At the the study of adsorption in HSE06 (starting from r2SCAN's structures) level, a (10-11)-oriented surface of rhombohedral AgSbO3 (R-3c, #167) (slab: large) shows an adsorption energy of OH by HSE06 of 0.71 eV.
At the the study of adsorption in HSE06 (starting from r2SCAN's structures) level, a (0 1 0)-oriented surface of orthorhombic ZnGeMoO6 (Pbcn, #60) (slab: large) shows an adsorption energy of OH by HSE06 of 2.52 eV.
According to the study of adsorption in HSE06 (starting from r2SCAN's structures), a (0 0 1)-oriented surface of tetragonal Y2Ge2O7 (P41212, #92) (slab: large) has an adsorption energy of OH by HSE06 of 1.40 eV.
According to the study of adsorption in HSE06 (starting from r2SCAN's structures), a (1 1 0)-oriented surface of thortveitite-type Y2Si2O7 (slab: large) has an adsorption energy of OH by HSE06 of 1.86 eV.
According to the study of adsorption in HSE06 (starting from r2SCAN's structures), a (1 1 0)-oriented surface of orthorhombic V4MgO8 (Imm2, #44) has an adsorption energy of OH by HSE06 of 0.23 eV.
At the the study of adsorption in HSE06 (starting from r2SCAN's structures) level, the (01-2) surface of Mn2TiO5 (P-1) shows an adsorption energy of OH by HSE06 of 0.04 eV.
According to the study of adsorption in HSE06 (starting from r2SCAN's structures), a (0001)-oriented surface of rhombohedral Al3GaO6 (R-3c, #167) (slab: large) has an adsorption energy of OH by HSE06 of 1.42 eV.
At the the study of adsorption in HSE06 (starting from r2SCAN's structures) level, a (1 0 0)-oriented surface of CaGeO3 wollastonite (P-1, #2) (slab: large) shows an adsorption energy of OH by HSE06 of 2.16 eV.
At the the study of adsorption in HSE06 (starting from r2SCAN's structures) level, the (100) surface of Lu2MnMo2O12 (Pbcn) (slab: large) shows an adsorption energy of OH by HSE06 of 2.36 eV.
According to the study of adsorption in HSE06 (starting from r2SCAN's structures), a (0 1 0)-oriented surface of orthorhombic TiLa2O5 (Pnma, #62) (slab: large) has an adsorption energy of OH by HSE06 of 2.01 eV.
According to the study of adsorption in HSE06 (starting from r2SCAN's structures), the (010) surface of wolframite-type GaTaO4 (P2/c) (slab: large) has an adsorption energy of OH by HSE06 of 2.32 eV.
At the the study of adsorption in HSE06 (starting from r2SCAN's structures) level, a (0 1 0)-oriented surface of orthorhombic BiYTeO6 (P212121, #19) (slab: large) shows an adsorption energy of OH by HSE06 of 2.17 eV.
According to the study of adsorption in HSE06 (starting from r2SCAN's structures), the (110) surface of InGa7O12 (P-1) has an adsorption energy of OH by HSE06 of 2.45 eV.